C in Fd-3m, O on C's site next to a vacancy of C, charge -2, spin 1, about Cs symmetry, nucleus: C with 3 C at 1.49 to 1.50 Å, with the most spin by PBEsol on HSE06 geometries -> isotropic ¹³C hyperfine coupling a 103 MHz, axial ¹³C hyperfine coupling b (A∥ = a + 2b) 24.7 MHz, net spin on the atom (in its Voronoi cell) 0.461 electrons
4H-SiC in P63mc, V_C-V_Si associate, 4H polytype, charge -3, spin 1/2, on the hexagonal site of C and the quasi-cubic site of Si, about Cs symmetry, nucleus: C with 4 Si at 1.88 to 1.90 Å, 1.9 Å from the atom with the most spin, mean of 2 alike by r2SCAN on HSE06 geometries (remark: in a test radical the isotropic part was over 25% off the all-electron value) -> isotropic ¹³C hyperfine coupling a 16.9 MHz, axial ¹³C hyperfine coupling b (A∥ = a + 2b) 3.21 MHz
beta-Si3N4, C_N-H_i associate, charge -1, spin 1/2, on the N site with 3 Si at a mean 1.74 Å, about Cs symmetry, nucleus: C with 1 H at 1.11 Å and 3 Si at 1.82 Å, part of the defect, 3.66 Å from the atom with the most spin by DD-PBE0 on HSE06 geometries (remark: this charge is never the stable one) -> isotropic ¹³C hyperfine coupling a -0.10 MHz, axial ¹³C hyperfine coupling b (A∥ = a + 2b) 0.40 MHz, net spin on the atom (in its Voronoi cell) 0.019 electrons